DFT results

| crystal | system | method | remark | result |
|---|---|---|---|---|
| amorphous indium gallium zinc oxide with an atomic ratio of In:Ga:Zn = 4:1:1 | O atom (bonded to 2 In and 1 Zn; to 2 In, 1 Ga and 1 Zn without the defect; 3.16 Å from the defect) at interstitial H (charge +1; as a hydroxyl; nearest metals Ga at 2.7 Å, Ga at 2.7 Å, In at 2.8 Å, In at 2.8 Å and In at 3.0 Å) | LAK on r2SCAN geometries | such values missed their lab check; a learned potential made the glass | ¹⁷O quadrupole coupling C_Q (eQV_zz/h) 4.05 MHz |
| gas-phase conversion of WCl₂F₃ to WClF₄ via protonolysis by HF with release of HCl | - | ωB97X-D3(BJ) | - | new W–F bond length in the first product 1.82 Å; MBO of the newly formed W–F bond in product 1 1.09; charge on W in the first product from Hirshfeld population analysis 0.84 e; new H–Cl bond length in the second product 1.28 Å; H–Cl Mayer bond order in the second product (new bond) 0.99 |